Calculated properties

compound, system, theory, length of the Ge-Cl bond being cleaved [Å], MBO of the breaking Ge–Cl bond, length of the H-O bond being cleaved [Å], MBO of the breaking H–O bond, incipient Ge–O bond distance [Å], BO_Mayer(Ge–O) of the forming bond
gas-phase protonolysis TS for GeCl2(OCH3)2 + CH3OH → GeCl(OCH3)3 + HCl, singlet reaction channel, ωB97X-D3(BJ), 2.82, 0.37, 1.10, 0.59, 1.87, 0.73